Computed values

Compound & Symmetry & Case & Functional & Nearest-neighbor Ag-Zn distance (charge state +1) [angstrom] \\
\hline
ordered Mg0.125Zn0.875Se & F-43m, cubic & Ag interstitial (Ag_i), ordered alloy & HSE & 2.65 \\